First-principles data

- Cs3GeF7 (space group P4/mbm, #127), Ga_{Ge}, 1 in 4: DFT (r2SCAN) net spin moment of the cell 1 μB, largest spin moment on one atom 0.214 μB
- copper indium disulfide (space group Pnma, #62), (110)-oriented surface, 9.2 Å film: BLYP ionization potential 5.28 eV [measured: CuInS2 (I-42d): ionisation energy = 5.05 eV]
- Sc2BiSbO8 (space group Cmmm, #65), (010)-oriented surface, 10.4 Å film: hybrid DFT (HSE06) electron affinity 6.34 eV
- Co3Cu, slab cut parallel to the (11-20) plane, about 7 Å thick ({110} on the underlying cubic axes), with Pt for the outermost Cu: DFT (r2SCAN) net moment 1.42 μB per atom
- Sc2ZrCoCu2Al3 (space group Amm2, #38), (010)-oriented surface, 5.7 Å film: DFT (r2SCAN) density of states within about 0.2 eV of the Fermi level 0.821 states/eV per atom
- Pt7Ga2Sn (space group I4/mmm, #139), (100)-oriented surface, 6.1 Å film: LDA (VWN) (remark: doubtful: it includes the strain energy of another functional's geometry) surface energy 1.91 J/m²
- Ti6VSb2 (space group P-62m), neutral Sb-on-Ti antisite (13-fold site), 27-atom cell, from the pure elements: SevenNet-0 (machine-learned potential) defect formation energy 0.77 eV
- Sc2Co3Ga (space group P63/mmc, #194), (10-10)-oriented surface, 4.3 Å film: r2SCAN+rVV10 (remark: doubtful: it includes the strain energy of another functional's geometry) surface energy 1.98 J/m²
- K2Te5 (space group C2/m), Sb substituting for Te (4-fold site), 1 in 20: hybrid DFT (HSE06) (remark: doubtful: it includes the strain energy of another functional's geometry) substitution energy 0.91 eV
- La4AgGa (space group P4/mcc, #124), v_{La} (q = 0), 24-atom cell: hybrid DFT (HSE06) density of states within about 0.4 eV of the Fermi level 0.942 states/eV per atom
- Hf4ZrSe10 (space group C2/m, #12): HSE06+D3 calculated band gap 1.10 eV
- CaNbO3 (space group Pnma, #62), (100)-oriented surface, 11.3 Å film: hybrid DFT (HSE06) work function 2.87 eV
- LiTaCoAl (space group F-43m), neutral Ta-on-Li antisite, 32-atom cell: DFT-LDA net spin moment of the cell 0.008 μB, largest spin moment on one atom 0.002 μB
- LiZrRhPb (space group F-43m, #216), (110)-oriented surface, 9.2 Å film: r2SCAN+SOC surface energy 1.43 J/m²
- Mg3ZrCu4 (space group R-3m, #166): DFT (r2SCAN) energy of formation -0.08 eV per atom
- Mg2ZnBN3 (space group P63/mmc, #194), Al_{Zn}, 1 in 6: PET-OMat-S (machine-learned potential) substitution energy -1.71 eV